Formula, Symmetry, Case, Method, Remark, Result
Nb7LaO12, P21/c, "lanthanum vacancy (V_La), in the growth limit that most favours this defect", r2SCAN with HSE06 band edges, further charges may be stable, "formation energy (charge -3, Fermi level at VBM) 3.25 eV"
ScAgSe2, P-3m1, "scandium vacancy (V_Sc), in the growth limit that most favours this defect", r2SCAN with HSE06 band edges, further charges may be stable, "formation energy (charge +1, Fermi level at VBM) 2.21 eV; formation energy (charge -2, Fermi level at VBM) 2.34 eV; formation energy (charge -3, Fermi level at VBM) 2.44 eV"
CdCu2GeSe2S2, C2, "lithium replacing cadmium (Li_Cd), in the growth limit that most favours this defect", r2SCAN with HSE06 band edges, -, "formation energy (charge 0, Fermi level at VBM) 0.68 eV; formation energy (charge -1, Fermi level at VBM) 0.73 eV"
Mg2Li2P3O9N, P213, "interstitial hydrogen (H_i), in the growth limit that most favours this defect", r2SCAN with HSE06 band edges, -, "formation energy (charge +1, Fermi level at VBM) -2.04 eV; formation energy (charge -1, Fermi level at VBM) 6.42 eV"
tetragonal AgGa₃As₂Se₂, P4̄m2, "neodymium-on-silver substitution, at the defect's most favorable μ limit", r2SCAN with HSE06 band edges, further charges may be stable, "formation energy (charge +2, Fermi level at VBM) 0.76 eV; formation energy (charge +1, Fermi level at VBM) 1.66 eV; formation energy (charge 0, Fermi level at VBM) 2.60 eV"
Sc2CaS4, Pnma, "native calcium interstitial (Ca_i), in the growth limit that most favours this defect", r2SCAN with HSE06 band edges, further charges may be stable, "formation energy (charge +2, Fermi level at VBM) 0.31 eV; formation energy (charge +1, Fermi level at VBM) 2.48 eV; formation energy (charge 0, Fermi level at VBM) 4.72 eV"
ZnYAsO, P4/nmm, "arsenic vacancy (V_As), in the growth limit that most favours this defect", r2SCAN with HSE06 band edges, further charges may be stable, "formation energy (charge +1, Fermi level at VBM) 0.42 eV; formation energy (charge 0, Fermi level at VBM) 1.56 eV; formation energy (charge -1, Fermi level at VBM) 2.62 eV; formation energy (charge -2, Fermi level at VBM) 3.90 eV; formation energy (charge -3, Fermi level at VBM) 5.30 eV"
low clinoenstatite magnesium metasilicate, -, "native oxygen interstitial (O_i), in the growth limit that most favours this defect", r2SCAN with HSE06 band edges, further charges may be stable, "formation energy (charge 0, Fermi level at VBM) 3.46 eV; formation energy (charge -1, Fermi level at VBM) 6.13 eV; formation energy (charge -2, Fermi level at VBM) 9.36 eV"